Calculated properties

compound & symmetry & system & functional & softest optical mode frequency at q = 0 (negative if unstable) [cm-1] \\
\hline
SiC & No. 156 & +1.5% uniaxial strain along [11-20] & Vashishta (force field) & 150.9 \\